First-principles data

According to r2SCAN, Cr1 Ga1 Mn2 (P4/mmm, No. 123) has an average Mn Bader charge of 0.15 e, an average Cr Bader charge of 0.23 e and an average Ga Bader charge of -0.54 e.

At the r²SCAN+rVV10 level, InGeF5 (C2/m) shows an average In Bader charge of 2.22 e, an average Ge Bader charge of 1.60 e and an average F Bader charge of -0.76 e.

According to r²SCAN+rVV10, Tl3InU2Se6 (C2/m) has an average Tl Bader charge of 0.54 e, an average In Bader charge of 1.07 e, an average U Bader charge of 1.84 e and an average Se Bader charge of -1.07 e.

At the r²SCAN+rVV10 level, C15H12AgN3O3S (P-1, No. 2) shows an average Ag Bader charge of 0.65 e, an average C Bader charge of 0.10 e, an average O Bader charge of -0.58 e, an average N Bader charge of -0.58 e, an average H Bader charge of 0.09 e and an average S Bader charge of 0.17 e.

According to r2SCAN, C1 Ni1 Zr2 (Cmcm, No. 63) has an average Zr Bader charge of 1.71 e, an average Ni Bader charge of -1.31 e and an average C Bader charge of -2.12 e.

According to r2SCAN, Cu1 Ga3 Yb1 (C2/m, No. 12) has an average Yb Bader charge of 1.43 e, an average Cu Bader charge of -0.63 e and an average Ga Bader charge of -0.27 e.

According to r2SCAN, K3Ta(O2)4 (I-42m) has an average K Bader charge of 0.88 e, an average Ta Bader charge of 2.92 e and an average O Bader charge of -0.70 e.

At the r2SCAN level, Al1 Hf2 Nb1 (P4/mmm, No. 123) shows an average Hf Bader charge of 0.68 e, an average Nb Bader charge of -0.55 e and an average Al Bader charge of -0.81 e.

According to r2SCAN, As4 Co1 Ni3 Y2 (P-4m2, No. 115) has an average Y Bader charge of 1.76 e, an average Co Bader charge of -0.02 e, an average Ni Bader charge of -0.24 e and an average As Bader charge of -0.69 e.

At the r²SCAN+rVV10 level, Br6 Ga1 Na1 Zn2 (C2/c, No. 15) shows an average Na Bader charge of 0.88 e, an average Zn Bader charge of 1.04 e, an average Ga Bader charge of 0.68 e and an average Br Bader charge of -0.61 e.

According to r2SCAN, B6 Ca3 Ir8 (Fmmm, No. 69) has an average Ca Bader charge of 1.43 e, an average Ir Bader charge of -0.60 e and an average B Bader charge of 0.08 e.

According to r2SCAN, Gd1 O8 Sm1 V2 (I-4m2, No. 119) has an average Sm Bader charge of 2.29 e, an average Gd Bader charge of 2.26 e, an average V Bader charge of 2.27 e and an average O Bader charge of -1.13 e.